Simulation summary

r2SCAN+SOC run on cubic Bi1 C1 La3 [No. 221] finished: density of states within about 0.4 eV of the Fermi level = 0.703 states/eV per atom
DFT-r2SCAN run on tetragonal Mo4 Ta1 W2 [No. 107], neutral Ta on the W site (8-fold site), 35-atom cell finished: density of states within about 0.4 eV of the Fermi level = 0.424 states/eV per atom
DFT-PBEsol run on tetragonal Mo10 P1 Si5 [No. 97], As dopant on a Si site (next to 8 Mo and 2 P), 1 in 15 finished: density of states within about 0.4 eV of the Fermi level = 0.720 states/eV per atom
r2SCAN+SOC run on tetragonal ordered In2.5Ga0.5S4 [No. 82], neutral S vacancy (next to 1 Ga and 3 In), 28-atom cell finished: density of states within about 0.4 eV of the Fermi level = 0.162 states/eV per atom